r2SCAN on HSE06 geometries predicts that the V_Si–Oᵢ center in diamond cubic silicon (charge -1, spin 1/2, about C2v symmetry, nucleus: Si with 4 Si at 2.36 to 2.37 Å, 6.08 Å from the atom with the most spin, mean of 2 alike) (remark: the isotropic part lacks core polarization) has a Fermi-contact hyperfine coupling a for silicon-29 of -14.2 MHz and an anisotropic HF interaction constant b for ²⁹Si (defined by A∥ = a + 2b) of -1.70 MHz.
transition-state theory on HSE06-D3(BJ)//r2SCAN+rVV10 gives RuO4 adsorbed on a full inhibitor layer of butanoic acid (bound by nPrCOOH + NH2* → C4H7O2* + NH3; 4.3 per nm²) on amorphous Si3N4 with 4.3 NH2 and 4.3 NH per nm² (1.16 nm² cell) (remark: not checked against measurements; one patch of a glass that a learned potential made; the slab has a lower form; with estimated vibrations) an Arrhenius E_des for intact molecular desorption at 250 °C of 0.43 eV, a log10 of the first-order rate constant for molecular desorption in s⁻¹ at 150 °C of 10.2, a log10 of the first-order rate constant for molecular desorption in s⁻¹ at 250 °C of 11.3 and a log10 of the first-order rate constant for molecular desorption in s⁻¹ at 350 °C of 11.9.
a mean-field microkinetic model on RPBE//rev-vdW-DF2 (worse than guessing on published processes) gives thermal atomic layer deposition of molybdenum from Mo(N(CH₃)₂)4 and Si₂H₆ on the Mo(110) surface (doses: 10 Pa for 2 s then 100 Pa for 10 s, with 5 s purges) (remark: this model missed its lab check; the model has no sink for the precursor's carbon, so any that stays limits growth; saturation is unsure, as dense layers rebuild the surface; no growth of Mo, with solid MoSi2 favoured; that may be false, as this functional puts deposition too far uphill) a net GPC (Mo, 100 °C) of 0.00 atoms/nm², a net GPC (Mo, 200 °C) of 0.00 atoms/nm², a net GPC (Mo, 300 °C) of 0.00 atoms/nm² and a net GPC (Mo, 400 °C) of 0.00 atoms/nm².
RPBE//rev-vdW-DF2 predicts that cleavage of hydrogen from surface-bound SiH₃F, with SiH₂F and H both staying adsorbed, on Mo₃Si(110) terminated by silicon (remark: not checked against measurements) has a reaction energy with each species adsorbed separately of 0.38 eV.